Computed values

Within SOGGA, intermetallic Ti4CuAgAl6 (C2/m) is found to have a formation enthalpy of -0.4 eV per atom. Within PET-OMat-S (machine-learned potential), intermetallic Be2Zn (Fd-3m) is found to have a longitudinal wave speed c_L in a polycrystal of 6.762 km/s, a S-wave velocity of the polycrystalline material of 4.131 km/s and a θ_D from the mean sound velocity of 631.9 K. Zn2HfO4 (C2/m) (+0.5% biaxial strain in the (010) plane) was studied in DFT-r2SCAN, where its calculated band gap E_g equals 3.3 eV. Within HSE06+D3(BJ), the zirconium tin platinum sulfide Zr2Sn2PtS10 (P-3m1) is found to have a calculated minimum direct energy gap of 1.841 eV, a Hill shear modulus of 33.06 GPa, a Young's modulus E in the Hill approximation of 80.75 GPa, an elastic tensor component C11 of 165.0 GPa, an elastic tensor component C12 of 39.00 GPa and an elastic tensor component C13 of 15.91 GPa. Within DFT-HSE06, intermetallic V2Nb5 (R-3m) is found to have a mean density of states in a window of roughly ±0.2 eV centred on E_F of 1.043 states/eV per atom. Within PET-OMat-S (machine-learned potential), intermetallic MnZn5 (Cmmm) is found to have an atomic volume of 14 Å^3/atom. Within B1WC, AgCaSbO4 (I-4) (same cell size and shape as CaAgAsO4) is found to have a calculated band gap E_g of 2.1 eV. the indium gallium aluminum phosphide In2Ga2AlP5 (Imm2) was studied in GFN1-xTB (tight binding), where its atomic volume equals 23 Å^3/atom. Within DFT-r2SCAN, wurtzite ZnS (P63mc) (-1% biaxial strain in the (10-10) plane) is found to have a calculated minimum direct energy gap of 2.829 eV. In experiments on unstrained ZnS (2H, P63mc), the band gap is 3.91 eV (2 K, gap at Gamma). Sb2PS2 (C2/m) was studied in r2SCAN+D3(BJ), where its formation enthalpy equals -0.2 eV per atom. Within DFT-PBEsol, intermetallic Pt3Ag (P-6m2) is found to have an ab-plane ρ × λ of 4.879 10⁻¹⁶ Ω m² and a c-axis resistivity–mean free path product of 12.42 10⁻¹⁶ Ω m². Within DFT-PBEsol, Ca3AsF3 (P21/m) is found to have a lowest optical phonon frequency at Γ (imaginary shown as negative) of -100.4 cm-1. the zinc hafnium oxide ZnHfO3 (Pnma) was studied in DFT-r2SCAN, where its atomic volume equals 11 Å^3/atom. ilmenite SnCdO3 (under biaxial strain of +2.4% in the (10-10) plane, other dimensions fixed) was studied in DFT-HSE06, where its calculated minimum direct energy gap equals 2.569 eV. Measurements on unstrained SnCdO3 (ilmenite, R-3) find a band gap of 3.07 eV. the barium strontium gallium oxide BaSrGa4O8 (P-31m) was studied in DFT (LDA), where its calculated band gap E_g equals 2.9 eV. La3FeSb (P4mm) was studied in HSEsol, where its lowest optical phonon frequency at Γ (imaginary shown as negative) equals 61.12 cm-1. Within EAM (force field), Ta2NiAl3 (P63/mmc) (remark: doubtful: it relaxed to a cell whose proportions differ from the given one's by over 8%; without LO-TO splitting) is found to have a highest-frequency Γ mode without LO–TO splitting of 448 cm-1. Within DFT-r2SCAN, ordered Mo0.25W0.75O2 (Pm-3m) (remark: doubtful) is found to have a hole effective mass (harmonic mean over directions) of 0.878 m_0. Within SG4, TaNiCuSi2 (I-4m2) is found to have a bulk modulus K of 204 GPa. Within DFT-HSE06, intermetallic CuGaAl2 (Cmcm) is found to have an atomic volume of 16 Å^3/atom. TiHf3N4Br4 (Pm) was studied in MACE-MPA-0+D3(BJ) (machine-learned potential), where its Hill shear modulus equals 18.02 GPa, its Young's modulus E in the Hill approximation equals 49.01 GPa, its highest phonon frequency at q = 0 for the cell used in the calculation equals 679.1 cm-1, its mixing energy relative to TiNBr and HfNBr in the R-3m structure equals 0.547 meV/atom and its VRH Poisson's ratio equals 0.359. Within r2SCAN+SOC, In3NSb2 (P3m1) is found to have a mean density of states in a window of roughly ±0.2 eV centred on E_F of 0.192 states/eV per atom. ScGa2AsS3 (Cm) was studied in DFT-PBEsol (remark: doubtful), where its total (electronic + ionic) dielectric constant equals 11. Within PET-OMat-S (machine-learned potential), the palladium selenide Pd4Se (P-421c) (under biaxial strain of -3% in the (001) plane, other dimensions fixed) (remark: without LO-TO splitting) is found to have a highest-frequency Γ mode without LO–TO splitting of 248 cm-1.